Simulation summary

| Compound | Case | Method | Remark | ¹⁷O quadrupole coupling C_Q (eQV_zz/h) [MHz] |
|---|---|---|---|---|
| amorphous InGaZnO$_{4}$ | O atom (bonded to 3 In; 3.17 Å from the defect) at an O vacancy holding two H (charge +2; as one H on metal and a hydroxyl; the missing O was bonded to 2 In and 1 Ga; nearest metals Ga at 1.8 Å, In at 2.1 Å, In at 3.0 Å, Ga at 3.7 Å and Ga at 3.7 Å) | LAK on r2SCAN geometries | such values missed their lab check; a learned potential made the glass; the sign means little, as η is near 1 | -3.83 |